{"formula": "Ni(CH2CHCH)* on Al-terminated NiAl(100)", "xc": "rev-vdW-DF2", "net atoms-in-molecules (AIM) charge of the adsorbate [e]": -2.43, "change in work function due to adsorption of one adsorbate per 1.0 nm² [eV]": -0.13, "ω_max of the adsorbate (harmonic) [1/cm]": 3035}
{"formula": "BOC(CH3)(CHC(CH3)(O)) adsorbed on Ir(100)", "xc": "rev-vdW-DF2", "net atoms-in-molecules (AIM) charge of the adsorbate [e]": -0.20, "change in work function due to adsorption of one adsorbate per 1.19 nm² [eV]": -0.62, "ω_max of the adsorbate (harmonic) [1/cm]": 3042}
{"formula": "adsorbed HCOOH on Ru(10-15) bearing 1.2 preadsorbed 2,4-dimethylpentadienyl (dmpd) groups per nm²", "case": "1.69 nm² cell, dmpd: 2,4-dimethylpentadienyl", "xc": "rev-vdW-DF2", "net atoms-in-molecules (AIM) charge of the adsorbate [e]": -0.51, "work function shift upon adsorption [eV]": 0.00, "ω_max of the adsorbate (harmonic) [1/cm]": 3524}
{"formula": "AlH3(N(CH3)3) adsorbed on Al/Co-terminated CoAl(110) precovered with 6.6 Cl per nm²", "case": "supercell area of 0.91 nm²", "xc": "rev-vdW-DF2", "remark": "the layer rearranges into a higher form than its reference, and a lower one may exist", "net atoms-in-molecules (AIM) charge of the adsorbate [e]": 0.50, "work function shift upon adsorption [eV]": -1.60, "ω_max of the adsorbate (harmonic) [1/cm]": 3071}
{"formula": "COOH on PF3-precovered Mo(110) (3.6 PF3/nm²)", "case": "supercell area of 1.12 nm²", "xc": "rev-vdW-DF2", "net atoms-in-molecules (AIM) charge of the adsorbate [e]": -0.72, "work function shift upon adsorption [eV]": 0.17, "ω_max of the adsorbate (harmonic) [1/cm]": 3501}
{"formula": "Cu(P(CH3)3)(acac) adsorbed on Al-terminated θ-CuAl2(001) precovered with 10.9 Al per nm²", "case": "1.83 nm² cell, acac: acetylacetonate", "xc": "rev-vdW-DF2", "remark": "the surface itself rearranges; an adsorbed state may be short-lived; it may split as it lands", "net atoms-in-molecules (AIM) charge of the adsorbate [e]": -2.20, "work function shift upon adsorption [eV]": -0.76, "ω_max of the adsorbate (harmonic) [1/cm]": 3046}
{"formula": "Si2H6 adsorbate on Ni/Si-terminated NiSi(111) with a preadsorbed Me-amd density of 1.9 nm⁻²", "case": "1.54 nm² cell, Me-amd: N,N'-dimethylacetamidinate", "xc": "rev-vdW-DF2", "remark": "an adsorbed state may be short-lived; the search may have missed a lower arrangement of the layer", "net atoms-in-molecules (AIM) charge of the adsorbate [e]": -0.05, "work function shift upon adsorption [eV]": 0.53, "ω_max of the adsorbate (harmonic) [1/cm]": 2155}
{"formula": "atomic H on mixed-terminated (Al/Rh) RhAl(110) precovered with 3.0 N(CH3)2 species per nm²", "case": "supercell area of 1.01 nm²", "xc": "rev-vdW-DF2", "net atoms-in-molecules (AIM) charge of the adsorbate [e]": -0.20, "work function shift upon adsorption [eV]": 0.03, "ω_max of the adsorbate (harmonic) [1/cm]": 1776}